{"formula": "GaSb", "sg": "I-4m2", "xc": "PBEsol", "density of states within about 0.2 eV of the Fermi energy [states/eV per atom]": 0.382, "mean magnitude of the group velocity on the Fermi surface [10⁵ m/s]": 12.25, "E − E_WZ [meV per atom]": 118.5}
{"formula": "HfWS2Se2", "sg": "Cm", "xc": "SCAN+rVV10", "density of states within about 0.2 eV of the Fermi energy [states/eV per atom]": 0.527}
{"formula": "Sc5IrGa2", "sg": "I4/mmm", "xc": "r²SCAN+SOC", "density of states within about 0.2 eV of the Fermi energy [states/eV per atom]": 0.775}
{"formula": "VNi", "sg": "P4/mmm", "xc": "LDA", "density of states within about 0.2 eV of the Fermi energy [states/eV per atom]": 0.938, "mean magnitude of the group velocity on the Fermi surface [10⁵ m/s]": 3.647}
{"formula": "BaCdCu2P2", "sg": "P-3m1", "case": "on the lattice of BaMgCu2P2", "xc": "WC", "density of states within about 0.2 eV of the Fermi energy [states/eV per atom]": 0.143}
{"formula": "W2B (tungsten hemiboride)", "sg": "I4/mcm", "case": "under +3.6% shear between [001] and [100]", "xc": "HSE06", "density of states within about 0.2 eV of the Fermi energy [states/eV per atom]": 0.413, "E_strain [meV per atom]": 7.629, "τ [GPa]": 6.005}
{"formula": "ordered RuIn0.2Al0.8", "sg": "P4/mmm", "xc": "MS0", "density of states within about 0.2 eV of the Fermi energy [states/eV per atom]": 0.837}
{"formula": "Mn2PdAuSb2", "sg": "P-4m2", "xc": "HSE06", "density of states within about 0.2 eV of the Fermi energy [states/eV per atom]": 0.177, "spin polarization near the Fermi level [%]": 53.91, "maximum site-projected spin moment [Bohr magnetons]": 4.408}
{"formula": "NaCuPS4", "sg": "I-4", "case": "with the lattice vectors of AgCuPS4", "xc": "mBEEF", "remark": "doubtful: a control may not isolate what it is meant to, or may not be quite as described", "density of states within about 0.2 eV of the Fermi energy [states/eV per atom]": 0.924}
{"formula": "CdSr2RhO5", "sg": "Immm", "case": "ε_biax = -0.75% in the (001) plane", "xc": "HSE06", "remark": "doubtful: the k-mesh, or the interpolation on it, may be too coarse", "density of states within about 0.2 eV of the Fermi energy [states/eV per atom]": 0.089}
{"formula": "Hg4PbTe5", "sg": "R-3m", "xc": "PBEsol", "remark": "doubtful", "density of states within about 0.2 eV of the Fermi energy [states/eV per atom]": 0.488}
{"formula": "UBiTe", "sg": "P4/nmm", "xc": "mBEEF", "density of states within about 0.2 eV of the Fermi energy [states/eV per atom]": 0.885, "spin polarization near the Fermi level [%]": 77.49, "maximum site-projected spin moment [Bohr magnetons]": 2.700}
{"formula": "MnFeZn4", "sg": "Immm", "case": "under +2.25% shear between [100] and [001]", "xc": "HISS", "density of states within about 0.2 eV of the Fermi energy [states/eV per atom]": 0.203, "spin polarization near the Fermi level [%]": -24.56, "maximum site-projected spin moment [Bohr magnetons]": 4.156}
{"formula": "Ti2Pd3NiGe3", "sg": "Amm2", "case": "ε_biax = -0.75% in the (001) plane", "xc": "PBEsol", "density of states within about 0.2 eV of the Fermi energy [states/eV per atom]": 0.940, "E_strain [meV per atom]": 1.497, "average in-plane stress (tensile positive) [GPa]": -1.868}
{"formula": "In4Sb3Se", "sg": "Cmmm", "xc": "HSE06", "density of states within about 0.2 eV of the Fermi energy [states/eV per atom]": 0.399}
{"formula": "Mn4PdNi", "sg": "Amm2", "xc": "PBEsol", "density of states within about 0.2 eV of the Fermi energy [states/eV per atom]": 1.184}